First-principles data

[SCAN+rVV10] VMn₃Te₈ (R3̄m) (remark: doubtful: it includes the strain energy of another functional's geometry): heat of formation = -0.37 eV per atom
[BLYP] RuCu₂ (P3̄m1): heat of formation = 0.18 eV per atom